Ge–N bond breaking by OH⁻(aq) in the Ge(OH)$_3$-NHGe(OH)$_3$ cluster model of an oxidized Ge nitride surface, 3 additional explicit water molecules, 1 M etchant, associative mechanism | B3LYP-D4/C-PCM (remark: this method missed its lab check) | rise in G at 25 °C evaluated between the same two points as the ωB97M-V barrier 19.1 kJ/mol
Ti(0001) with 0.8 I per nm² on its terrace, etch step *TiI + *I → TiI2(g) (the Ti is an adatom, and takes I from the terrace), 1.19 nm² cell | r²SCAN+rVV10 (remark: not checked against measurements; r2SCAN+rVV10's magnetism here may be an artefact; the open-shell product is less sure; the saddle may be that of another motion) | overall activation energy with desorption included, taken as the largest climb from any state to a later one 5.09 eV
orthorhombic NiNbB$_2$ (Pnma), r2SCAN-relaxed structure, b < a < c | hybrid DFT (HSE06) | ballistic-limit conductance per cross-sectional area, current crossing the (001) plane 0.187 ×10¹⁵ S/m² | ballistic-limit conductance per cross-sectional area, current crossing the (100) plane 0.417 ×10¹⁵ S/m² | ballistic-limit conductance per cross-sectional area, current crossing the (010) plane 0.358 ×10¹⁵ S/m² | ballistic-limit conductance per cross-sectional area, current crossing the (110) plane 0.344 ×10¹⁵ S/m² | ballistic-limit conductance per cross-sectional area, current crossing the (101) plane 0.357 ×10¹⁵ S/m² | ballistic-limit conductance per cross-sectional area, current crossing the (011) plane 0.341 ×10¹⁵ S/m²
diamond cubic Si (Fd-3m), Cd on Si's site | DD-RSH-CAM | Cd–Si nearest-neighbour bond length for charge +1 2.49 Å | distance of the Cd atom from the lattice site, charge +1 0.08 Å | Cd–Si nearest-neighbour bond length for charge 0 2.46 Å | distance of the Cd atom from the lattice site, charge 0 0.07 Å | Cd–Si nearest-neighbour bond length for charge -1 2.46 Å | distance of the Cd atom from the lattice site, charge -1 0.04 Å
gas-phase dissociation Zr(NEtMe)3 → Zr(NEtMe)2 + NEtMe | B2GP-PLYP-D3(BJ)//ωB97X-D3(BJ) (remark: not checked against measurements; a ground state's spin is unsure) | BDE(0 K) 3.96 eV
bare (110) face of molybdenum, reaction Mo(NMe2)4 → C8H23MoN4* + H* (by C-H scission; Mo(NMe2)4 = tetrakis(dimethylamido)molybdenum) at a full inhibitor layer of (dimethylamino)trimethylsilane (bound by SiMe3(NMe2) → SiC5H14N* + ½ H2; 2.0 per nm²), 1.54 nm² periodic slab model | rev-vdW-DF2//r²SCAN+rVV10 (remark: not checked against measurements) | E$_{TS}$ relative to the separated reactants 0.83 eV | activation barrier relative to the adsorbed state 1.37 eV | change in transition-state energy on inhibition, inhibited minus uninhibited, most favourable site on each surface 4.37 eV | reaction energy from the separated reactants to the adsorbed products 0.49 eV
hydroxyl-covered (0001) face of alpha-Al$_2$O$_3$ bearing 15.3 bridged OH groups per square nanometre, surface Al atom (bonded to 5 O, and to F of the adsorbate; 1.3 Å below the adsorbate-free surface's top heavy atom) beside reacted PF5 (split into F4HOP (with OH from the slab, with no bond to the surface) and F (on Al)), coverage = 0.73/nm2 | r²SCAN ΔSCF on r²SCAN+rVV10 geometries (remark: its lab check passed, but had no case like this; its calibration, in a metal, may not carry over; other products may be lower) | E$_B$(Al 2p3/2) (adsorbate-free surface E$_{vac}$ = 0, calibrated to one experimental line) 78.05 eV
SiO$_2$/Si$_3$N$_4$ interface, Si atom (bonded to 3 N at 1.76 to 1.80 Å and 1 Si at 2.42 Å; 1.6 Å from the defect's centre; 5.9 Å into the amorphous Si3N4 from the interface) at an N vacancy (charge +1; 4.6 Å into the amorphous Si3N4 from the interface) in a stack | r²SCAN ΔSCF on HSE06 geometries (remark: atoms' shifts narrowly missed their lab check; one small model of the interface; the frozen core made Si's shifts 12% too large in test molecules) | Si 2p CLS vs. the same atom with the defect absent -0.14 eV
ZrCp(NMe2)3 adsorbed on bare monoclinic HfO2(-111), coverage 0.76 per nm², intact | rev-vdW-DF2//r²SCAN+rVV10 (remark: not checked against measurements) | electronic adsorption energy ΔE$_{ads}$, exothermic negative -2.45 eV
reaction Rh(MeCp)* + O* → Rh* + cyclo[C(CH3)(O)CHCHCHCH]* on Rh(111) | rev-vdW-DF2 (remark: this method puts whole depositions too far uphill) | ΔE$_{rxn}$ (species adsorbed separately) 1.11 eV
gas-phase reaction Zn(C2H5)Cl → Zn(C2H5) + Cl | ωB97M(2)//PBE0-D3(BJ) (remark: not checked against measurements) | reaction enthalpy at 298 K 454.0 kJ/mol
4-layer stack of InSe in AbbA BaaB AbbA BaaB stacking, stacking written from the bottom layer up, anion sites capitalized | optB86b-vdW (remark: not checked against measurements) | interlayer gap d between layers 1 and 2 from the bottom, measured between facing atomic planes 3.074 Å | interlayer gap d between layers 2 and 3 from the bottom, measured between facing atomic planes 3.070 Å | interlayer gap d between layers 3 and 4 from the bottom, measured between facing atomic planes 3.074 Å